Simulation summary

1. amorphous form of InGaZnO₄, O atom (bonded to 1 In, 1 Ga and 2 Zn; 2.65 Å from the defect) at an O vacancy (charge +2; the missing O was bonded to 1 In, 1 Ga and 2 Zn; nearest metals Zn at 1.9 Å, Ga at 2.4 Å, Zn at 2.5 Å, In at 2.6 Å and Ga at 3.4 Å): r2SCAN (remark: not checked against measurements; a learned potential made the glass; includes a lasting rearrangement of the glass; without the cell's charged background, about 0.2 eV higher per unit of positive charge; with the core hole its sign may differ) O 1s binding energy shift in the initial-state approximation, relative to the O mean in the pristine film 0.19 eV, ΔEB(O 1s, initial state) with respect to the same site in the defect-free cell 0.05 eV